Q: What does PBEsol give for Co substituting for Fe in UFeSi (Pnma) (1 in 8)?
A: The substitution energy E$_{sub}$ is -0.12 eV.

Task: estimate the r2SCAN result for Mo6 V1 (R$\bar{3}$m).
Answer: lattice constant a 4.421 Å, cell parameter along the c axis 18.95 Å, crystal density 9.731 g cm⁻³, mean nearest-neighbor separation 2.684 Å and shortest nearest-neighbor distance 2.673 Å